Computed values

According to HSE06 on r2SCAN geometries, one impact of a neutral 15 eV Ar atom on a-SiO₂ with 1.4 free OH/nm² (incident along the normal, aimed at a point 0.1 Å from the middle of the widest gap between the top atoms, on a line that passes 0.78 Å from O 3.4 Å below the top and 1.48 Å from Si 3.7 Å below the top, slab at 0 K, at the moment of the greatest force on the projectile) (remark: not checked against measurements; one trajectory, not a mean; a learned potential made the glass) has a potential energy change ΔE_pot from the resting slab and far-off projectile of 5.44 eV.
According to r2SCAN meta-GGA, one impact of a neutral 6.8 eV Xe atom on Pt(111) without adsorbates (incident at 30° from the normal, on a line that passes 0.39 Å from Pt at the top and 0.99 Å from Pt 2.3 Å below the top, slab at 0 K, at the moment of the greatest force on the projectile) (remark: not checked against measurements; one trajectory, not a mean) has a potential energy change ΔE_pot from the resting slab and far-off projectile of 4.29 eV.
According to PBEsol on r2SCAN geometries, one impact of a neutral 15 eV He atom on W(100) without adsorbates (incident along the normal, on a line that passes 1.46 Å from W at the top and 1.59 Å from W at the top, slab at 0 K, at the moment of the greatest force on the projectile) (remark: not checked against measurements; one trajectory, not a mean) has a potential energy change ΔE_pot from the resting slab and far-off projectile of 12.74 eV.
At the PBEsol on r2SCAN geometries level, one impact of a neutral 25 eV Ar atom on F-terminated Si(100)-(2×1) (one F per dimer atom) (incident along the normal, on a line that passes 1.28 Å from F 1.5 Å above the top and 1.26 Å from Si at the top, slab at 0 K, at the moment of the greatest force on the projectile) (remark: not checked against measurements; one trajectory, not a mean) shows a potential energy change ΔE_pot from the resting slab and far-off projectile of 4.24 eV.
At the RPBE on r2SCAN geometries level, one impact of a neutral 25 eV H atom on fluorinated m-HfO₂(1̄11) (18.3 F/nm²) (incident along the normal, aimed at a point 0.1 Å from the highest Hf atom, on a line that passes 0.54 Å from F 1.8 Å above the top and 0.10 Å from Hf at the top, slab at 0 K, at the moment of the greatest force on the projectile) (remark: not checked against measurements; one trajectory, not a mean) shows a potential energy change ΔE_pot from the resting slab and far-off projectile of 11.94 eV.
At the RPBE on r2SCAN geometries level, one impact of a neutral 42 eV Ar atom on graphite(0001) surface (incident along the normal, on a line that passes 0.70 Å from C at the top and 0.72 Å from C at the top, slab at 0 K, at the moment of the greatest force on the projectile) (remark: not checked against measurements; one trajectory, not a mean) shows a potential energy change ΔE_pot from the resting slab and far-off projectile of 20.10 eV.
At the PBEsol on r2SCAN geometries level, one impact of a neutral 50 eV Ar atom on amorphous Si₃N₄ with NH₂ and NH (rearranged configuration) (incident along the normal, on a line that passes 1.12 Å from N 4.2 Å below the top and 0.41 Å from Si 5.2 Å below the top, slab at 0 K, at the moment of the greatest force on the projectile) (remark: not checked against measurements; one trajectory, not a mean; a learned potential made the glass) shows a potential energy change ΔE_pot from the resting slab and far-off projectile of 19.16 eV.
According to r2SCAN meta-GGA, one impact of a neutral 5 eV F atom on Ru(0001) without adsorbates (incident along the normal, aimed at a point 0.1 Å from the highest Ru atom, on a line that passes 0.10 Å from Ru at the top and 1.48 Å from Ru 2.0 Å below the top, slab at 0 K, at the moment of the greatest force on the projectile) (remark: not checked against measurements; one trajectory, not a mean) has a potential energy change ΔE_pot from the resting slab and far-off projectile of 3.74 eV.
According to PBEsol on r2SCAN geometries, one impact of a neutral 50 eV Ar atom on Cu(111) without adsorbates (incident along the normal, aimed at a point 0.1 Å from the highest Cu atom, on a line that passes 0.10 Å from Cu at the top and 1.36 Å from Cu 2.1 Å below the top, slab at 0 K, at the moment of the greatest force on the projectile) (remark: not checked against measurements; one trajectory, not a mean) has a potential energy change ΔE_pot from the resting slab and far-off projectile of 30.93 eV.